Simulation summary

perovskite-phase BaTiO3 with Ta occupying 1 of the Ti sites and N occupying 1 of the O sites in 8 formula units, lowest-energy configuration found, zero stress, space group Cm, pseudocubic axes with a ≤ b ≤ c by LDA (remark: not checked against measurements; the cell is polar, so this may be a frozen ferroelectric's response; includes local shifts around the defects) -> P_ionic from formal oxidation states 17.8 μC cm⁻²
anatase TiO2 co-doped with 1 Gd and 1 Ta on Ti sites per 16 formula units, lowest-energy configuration found, zero stress, space group P1, axes of the ideal anatase cell with a ≤ b by LDA (remark: not checked against measurements; the cell is polar, so this may be a frozen ferroelectric's response; includes local shifts around the defects) -> P_ionic from formal oxidation states 3.2 μC cm⁻²
rutile-phase TiO2 containing 1 In and 1 Sb in place of Ti atoms per 16 formula units, most stable ordering identified (Cm), optimized at zero stress, undistorted rutile axes labeled so that a ≤ b by GGA-PBEsol (remark: not checked against measurements; the rutile cell can't hold a distortion that may lower it; functionals disagree on whether it's polar; the cell is polar, so this may be a frozen ferroelectric's response; undoped rutile TiO2 comes out much too soft; includes local shifts around the defects) -> P_ionic from formal oxidation states 11.9 μC cm⁻²
rutile-type TiO2 with 2 substitutional Al on the Ti sublattice and 1 vacancy on the O sublattice per 8-formula-unit cell, (001) film with in-plane lattice fixed to RuO2, most favorable arrangement found, space group Cm, No. 8, a ≤ b in the ideal rutile frame by GGA-PBEsol (remark: not checked against measurements; the film keeps a shear from its dopants' order; undoped rutile TiO2 comes out much too soft; includes local shifts around the defects) -> P_ionic from formal oxidation states 12.4 μC cm⁻²